First-principles data

At the DFT-HSE06 level, the (100) surface of TaNi2Al5 [I4/mmm] (7.9 Å film) shows a density of states within about 0.2 eV of the Fermi energy of 0.270 states/eV per atom.

According to DFT-HSE06, a (101)-oriented surface of Zr2TiZn3 [P4/mmm] (6.1 Å film) has a density of states within about 0.2 eV of the Fermi energy of 0.872 states/eV per atom.